DFT results

According to harmonic transition-state theory on RPBE//rev-vdW-DF2, scission of surface-bound Al(CH₂CHCH₂)(C₂H₅)₂ into surface-bound Al(C₂H₅)₂ and CH₂CHCH₂ on the Al/Ir termination of IrAl(110) has a 200 °C forward rate constant, log10(k/s⁻¹) of 8.6, a 300 °C forward rate constant, log10(k/s⁻¹) of 9.5, a 400 °C forward rate constant, log10(k/s⁻¹) of 10.0, a base-10 logarithm of the per-site reverse rate constant in s⁻¹ at 300 °C and unit coverages of 3.4 and a log10 of the probability of reaction per surface impingement from the gas at 300 °C of -1.4.

According to HSE06 ΔSCF on r2SCAN geometries, a defect pair of a Si atom occupying a Hf lattice site and a Sn atom occupying a Hf lattice site in monoclinic hafnium(IV) oxide (charge -2, atom: Sn with 7 O at 2.12 to 2.56 Å, part of the defect) (remark: such values missed their lab check, which had only other elements) has a Sn 3d BE shift referenced to the tin-on-hafnium defect with charge 0 of -1.86 eV.